formula	system	method	remark	result
a free-standing (010) film of 6 cation layers cut from monoclinic (P21/c) ZrO2	2×1 cell, bare	HSE06 on r2SCAN+rVV10 geometries	not checked against measurements; the k-mesh can miss a band edge	EA (bulk band edge, mean of both faces) 3.60 eV
unsupported 8-cation-layer HfO2 (-101) slab cleaved from the monoclinic P21/c phase	bare	one-shot HSE06 on r2SCAN+rVV10 orbitals and geometries	not checked against measurements; the k-mesh can miss a band edge	EA (bulk band edge, mean of both faces) 2.02 eV
free-standing (101) slab of tetragonal (P42/nmc) Hf0.5Zr0.5O2 with 3 cation layers	indexed on a 3.6 × 3.6 × 5.2 Å cell, Hf and Zr in alternate planes, bare	r2SCAN+rVV10	not checked against measurements; it may have no barrier to the lower form; only metastable; the k-mesh can miss a band edge	EA (bulk band edge, higher-vacuum-level surface) 2.86 eV; bulk-referenced electron affinity (lower-vacuum-level side) 2.82 eV